DFT results

Task: estimate the ωB97M-V/SMD//B3LYP-D4 with no outer waters result for the neutral complex [Mn(H₃SiO₄)₂(H₂O)₄] in water (octahedral, sextet, ligand bound by 2 O, protonated at O ×6; ligand, in any protonation state: silicate).
Answer: Mn partial atomic charge (IAO) 1.44 e, mean IAO group charge of a coordinated H₃SiO₄ unit -0.83 e, mean IAO charge of the aqua ligands 0.05 e, IAO partial charge of the most positively charged hydrogen atom 0.429 e and atomic spin population of manganese 4.79